Computed values

crystal & symmetry & system & method & energy relative to the unstrained structure [meV/atom] & average in-plane stress (tensile positive) [GPa] \\
\hline
cubic RuYNaH₆ & F-43m, no. 216 & (111) plane strained biaxially by -0.8% & r2SCAN & 0.577 & -1.236 \\
rhombohedral AgK₂Cs₃Sb₂ & R-3m, no. 166 & -4.5% (0001) biaxial strain, out-of-plane dimension fixed & LDA & 27.21 & -2.848 \\
YAgSe2 & C2/m & -0.5% biaxial strain in the (010) plane & LDA & 0.335 & -0.460 \\
cristobalite-type AlPO₄ & I-4, no. 82 & -3% (001) biaxial strain, out-of-plane dimension fixed & r²SCAN+rVV10 & 4.726 & -1.268 \\